Computed values

OPb (#129) by revPBE+D3 => static dielectric constant 18.3 [observed: static permittivity 25.9 (tetragonal, 298 K)]
rhombohedral Br6Cs4Pb by HSE06, corrected for spin-orbit coupling => enthalpy of formation -1.69 eV/atom
rutile MnF2 (P42/mnm) by hybrid DFT (HSE06) => lattice parameter a 4.901 Å, length of lattice vector c 3.310 Å [observed: a = 4.873, c = 3.31 Å (rutile)]
Ta4AlC3 (P63/mmc) by DFT (r2SCAN) => polycrystalline shear modulus G 160 GPa, polycrystalline Young's modulus E 396 GPa, Poisson's ratio (polycrystalline average) 0.235, second-order elastic constant C11 466 GPa, second-order elastic constant C12 157 GPa, second-order elastic constant C13 153 GPa [observed: shear modulus 132 GPa (β, 413 MAX phase), Young's modulus 324 GPa (β, 413 MAX phase), Poisson's ratio 0.23 (β)]